{"formula": "Se2Ta6Te", "sg": "No. 12", "xc": "r2SCAN+D4", "bulk modulus [GPa]": 66}
{"formula": "FeSb3C8N8H20F24", "sg": "P1", "xc": "r2SCAN+rVV10", "bulk modulus [GPa]": 20}
{"formula": "CoLiSn4", "sg": "No. 140", "xc": "r2SCAN+rVV10", "bulk modulus [GPa]": 66}
{"formula": "Al3C4Y5", "sg": "No. 127", "xc": "DFT-r2SCAN", "bulk modulus [GPa]": 108}